First-principles data

Formula  Symmetry  Case  Theory  Remark  Result
PtTe2  P-3m1  As substituting for Te, 1 in 18  PBE+D3(BJ)  -  unit-cell edge length a 4.034 Å; c lattice constant 5.060 Å; avg. dopant–NN distance (3 neighbors) 2.577 Å; ΔV_atom/V_atom -1.183 %
In4Te3S  -  sheet  r2SCAN+D3(BJ)  doubtful  CBM depth below vacuum 4.20 eV
TaAs₂ (tantalum diarsenide)  C2/m, no. 12  (100) slab, 8.1 Å thick film  GGA-PBEsol  -  mean nearest-neighbor separation 2.606 Å; film thickness (nucleus to nucleus) 6.602 Å; minimum interatomic distance 2.551 Å
O₁₀Ta₃V  Amm2, no. 38  substitutional Hf impurity at the Ta site (site 3 of 3), 1/9 substitution  HSE  -  theoretical largest gap near EF 2.202 eV; theoretical ε(lowest unoccupied) − ε(highest occupied) 0.957 eV; total spin moment per cell 1 Bohr magnetons; highest spin moment of any atom 0.261 Bohr magnetons
LaRhSi₃  I4mm, no. 107  (100) slab, 6.4 Å thick film  r²SCAN  -  specific surface energy 1.22 J/m²
MoW₂  Fmmm, no. 69  (001) slab, 13.4 Å thick film  EAM (force field)  -  specific surface energy 2.68 J/m²
InGaSSe  R3m  sheet, 2 layers  PBE+D3(BJ)  -  energy of cleavage 0.32 J/m²
S₂Sb₂Se  -  isolated sheet  GGA-PBE  -  theoretical band gap Eg 1.05 eV